First-principles data

RuO4* on NH-precovered Ru(10-15), 8.9 NH nm⁻², supercell area of 1.35 nm²
functional: r2SCAN+rVV10//rev-vdW-DF2
remark: the same calculation in rev-vdW-DF2 missed its lab check on clean surfaces; the layer rearranges into a higher form than its reference, and a lower one may exist; it may split as it lands
adsorption energy relative to that on the clean surface (positive = destabilized): 2.18 eV